r2SCAN gives Mg2RhCu3 (space group R-3m) a bulk modulus of 120 GPa. G0W0 with spin-orbit coupling predicts that YAlO3 (space group Pnma) has a calculated band gap of 8.35 eV. r2SCAN gives the (112) surface plane of α-ZnCl2 a surface energy of 0.29 J/m². LDA gives Hf2Co (space group Fd-3m) a shear modulus of 46 GPa and a Young's modulus of 125 GPa.